We ran r2SCAN ΔSCF on a Ta atom (bonded to 1 C at 1.82 Å and 5 N at 2.14 to 2.67 Å; bonded to the added C; 0.3 Å outside the electrode's outer plane) at C on O's site (2.1 Å into the amorphous Al2O3 from the electrode's outer plane) in a stack of TaN(001)/amorphous Al2O3/TaN(001) with an excess of 4.8 O atoms nm⁻² (remark: atoms' shifts narrowly missed their lab check; one small model of the interface; the stack has a lower, rebuilt form) and found that its difference of the Ta 4f binding energy from that of gaseous TaF5 (the solid's counted from the Fermi level, and the gas's from the vacuum level) is -12.48 eV and its core-level Ta 4f binding-energy shift (relative to the mean line inside the electrode without the defect) is -0.74 eV.